Computed values

SevenNet-l3i5 (machine-learned potential) gives MnGaGe in P4/nmm (-2% isotropic strain within the (001) plane) a volume of 14.9 Å³ per atom.